First-principles data

Task: estimate the r²SCAN result for rhombohedral Al$_{2}$O$_{3}$ (R$\bar{3}$c) (corundum lattice, stretched along [10$\bar{1}$$\bar{1}$] with full lateral and shear relaxation).
Answer: interatomic distance of the most elongated Al-O neighbor pair at 0% strain in tension 1.967 Å, interatomic distance of the most elongated Al-O neighbor pair at 1% strain in tension 1.987 Å, interatomic distance of the most elongated Al-O neighbor pair at 2.5% strain in tension 2.020 Å, interatomic distance of the most elongated Al-O neighbor pair at 5% strain in tension 2.085 Å, interatomic distance of the most elongated Al-O neighbor pair at 7.5% strain in tension 2.166 Å and interatomic distance of the most elongated Al-O neighbor pair at 8.8% strain in tension 2.218 Å